Q: What does r²SCAN+rVV10 give for TiAg₄Te₄ in I4̄2m, #121?
A: The V/N is 28.8 Å^3/atom.

Task: estimate the r²SCAN+rVV10 result for K2NpBr2Cl4 in C2/m.
Answer: formation energy -2.14 eV atom⁻¹

Q: What does r2SCAN give for Al₄Au₃PdY₂ in P4̄m2, #115?
A: The ρλ along the worst axis is 23.3 ×10⁻¹⁶ Ω m².

Task: estimate the r²SCAN+rVV10 shifted to the HSE06 gap result for ScAc₂K₃S₆ in C2/m, #12.
Answer: static index of refraction (electronic only) 2.13, optical dielectric constant 4.54, RI at 589 nm 2.23, birefringence Δn at long wavelengths 0.107, birefringence (λ = 589 nm) 0.135 and Abbe number V_d 15

Task: estimate the r²SCAN+rVV10 result for C₃₄H₃₂N₄O₈Zn₂ in P1̄, #2.
Answer: shear modulus 7.6 GPa, modulus of elasticity in tension 19.8 GPa, Poisson's ratio (μ) 0.30, ρ 1.71 g/cm³, bulk modulus of elasticity 14.0 GPa and elastic anisotropy (universal index) 3.7

Task: estimate the r2SCAN result for In₂Co₄SrGe₄ in I4̄2m, #121.
Answer: main component V_zz of the EFG tensor at Sr -0.97 ×10²¹ V/m², asymmetry parameter of the electric field gradient at Sr 0.00, modulus of the strontium nuclear quadrupole coupling e²Qq/h 7.18 MHz, highest ν_NQR(Sr) 1.20 MHz, main component V_zz of the EFG tensor at Co -4.06 ×10²¹ V/m² and asymmetry parameter of the electric field gradient at Co 0.01

Task: estimate the r2SCAN result for ordered Ge₀.₅Si₀.₅S₂ in I4̄, #82.
Answer: hole effective mass in the ab plane 1.5 m0 and hole effective mass along c 1.6 m0

Q: What does r²SCAN+U give for Ni₄Zn₃Sb₂O₁₂ in C2/c, #15?
A: The m_e* along [101̄] is 0.31 m0, the electron effective mass along [010] is 0.31 m0 and the m_e* (26° from [101]) is 0.33 m0.

Task: estimate the r²SCAN+rVV10 result for UY₂Rb₃S₆ in C2/m, #12.
Answer: net magnetization 0.11 T

Task: estimate the r2SCAN result for ordered Nb₂Ga₀.₅Al₀.₅ in P4/mcc, #124.
Answer: bulk modulus 172 GPa

Task: estimate the r²SCAN+rVV10 result for PuPbNa₂Se₄ in P2/m, #10.
Answer: formation energy relative to the convex hull 14 meV/atom, cohesive energy (E_coh) 3.79 eV atom⁻¹, ρ 6.34 g/cm³ and E_form (SOC) -1.284 eV atom⁻¹

Task: estimate the r2SCAN result for Al₂GaNi₉ in P4/mmm, #123.
Answer: Al 3p orbital occupancy per atom 2.4 and centre of gravity of the occupied Al 3p states with respect to the Fermi energy -4.35 eV

Q: What does HSE06 give for K2PuHfTe4 in P2/m?
A: The computed band gap is 0.00 eV.

Task: estimate the r2SCAN result for AlLiCl₄ in P2₁/c, #14.
Answer: elastic constant C11 30.7 GPa, elastic constant C12 5.5 GPa, elastic constant C13 7.6 GPa, elastic constant C22 11.4 GPa, elastic constant C23 4.8 GPa and elastic constant C33 19.9 GPa

Q: What does r2SCAN give for La3CoSiS7 in P63?
A: The La 5d orbital occupancy per atom is 1.7, the La 4f orbital occupancy per atom is 0.2, the centroid of the occupied La 4f PDOS (E_VBM = 0) is -2.86 eV, the Co 3d orbital occupancy per atom is 7.8, the centroid of the occupied Co 3d PDOS (E_VBM = 0) is -1.44 eV and the Si 3p orbital occupancy per atom is 2.1.

Q: What does r²SCAN+U give for Co₂Ni₃Li₅O₁₀ in P1̄, #2?
A: The V/N is 8.3 Å^3/atom.

Q: What does r²SCAN+rVV10 give for PtRu2(NH3)10Cl10 in C2/m?
A: The magnetic moment is 0.04 μB/atom.

Task: estimate the r2SCAN result for AgAl7 in P-1.
Answer: bare conduction-electron plasma energy E_p 8.94 eV, lowest bare plasma energy over all polarisations 8.80 eV, lowest plasmon energy 15.65 eV, localised surface plasmon Q factor (−ε_1/ε_2) for 633 nm light 1.1, α_s (opaque sample) 13 % and T_vis of a 10 nm film 9 %

Q: What does r²SCAN+rVV10 give for C14H12Cl2Te2 in C2/c?
A: The splitting of the top two valence bands is 0.15 eV.

Task: estimate the r2SCAN result for Cu₂Hf in P6/mmm, #191.
Answer: bulk modulus 141 GPa

Task: estimate the r²SCAN+rVV10 result for the 121Sb Mössbauer spectrum of Y5Sb4S in Immm.
Answer: ⟨δ⟩ relative to InSb 1.56 mm/s

Task: estimate the r2SCAN result for LiNaSb₂S₄ in C2, #5.
Answer: formation energy relative to the convex hull 14 meV/atom, cohesive energy (E_coh) 3.23 eV atom⁻¹, ρ 3.60 g/cm³ and E_form (SOC) -0.777 eV atom⁻¹

Task: estimate the r2SCAN result for SnNbZr₂ in P4/mmm, #123.
Answer: bare conduction-electron plasma energy E_p 4.06 eV, lowest bare plasma energy over all polarisations 3.98 eV, lowest plasmon energy 16.93 eV, α_s (opaque sample) 41 %, T_vis of a 10 nm film 20 % and bandwidth of hyperbolic dispersion 0.00 eV

Q: What does r2SCAN give for Ba2Pd2Cu in C2/c?
A: The colour parameter L* is 72, the a* (CIELAB colour) is 2, the b* is 1 and the metric chroma C*_ab is 3.

Q: What does r2SCAN give for PtCaGe₂ in Immm, #71?
A: The ρλ along the worst axis is 41.2 ×10⁻¹⁶ Ω m².

Q: What does r²SCAN+U+rVV10 give for TiSr₂KCl₈ in P2/m, #10?
A: The conduction-band effective mass is 18.00 m0.

Q: What does r2SCAN give for Ga₂Ru₃Pa in P3̄m1, #164?
A: The Ga 4s orbital occupancy per atom is 1.0, the centre of gravity of the occupied Ga 4s states with respect to the Fermi energy is -7.29 eV, the Ga 4p orbital occupancy per atom is 1.9 and the centre of gravity of the occupied Ga 4p states with respect to the Fermi energy is -3.66 eV.

Task: estimate the r2SCAN result for SnZr₂Sc in Cmcm, #63.
Answer: average partial charge on scandium by Bader partitioning 1.47 e, average partial charge on zirconium by Bader partitioning 0.27 e and average partial charge on tin by Bader partitioning -2.01 e

Task: estimate the r²SCAN+U+rVV10 result for MnBiKBr₆ in P3̄1c, #163.
Answer: largest on-site spin moment (sphere-integrated) 4.57 μB

Q: What does r2SCAN give for Zr₃Hf₂Sc₃ in Immm, #71?
A: The real part of the dielectric constant at a wavelength of 633 nm is -6.9 and the Im(ε) at 633 nm is 15.

Q: What does r2SCAN give for SmVO4 in I41/amd?
A: The average partial charge on samarium by Bader partitioning is 2.29 e, the average partial charge on vanadium by Bader partitioning is 2.27 e and the average partial charge on oxygen by Bader partitioning is -1.14 e.

Task: estimate the r2SCAN result for Sn₂Ni₂La in I4/mmm, #139.
Answer: real part of the dielectric constant at a wavelength of 633 nm 2.9 and Im(ε) at 633 nm 12